Calculated properties

| Compound | Space group | Case | Theory | DOS within ~0.4 eV of EF [states/eV per atom] |
|---|---|---|---|---|
| Ag3AsO4 | P-43n | Ta at the As position (Ta_As), Ta doping level: 25% | r²SCAN | 0.167 |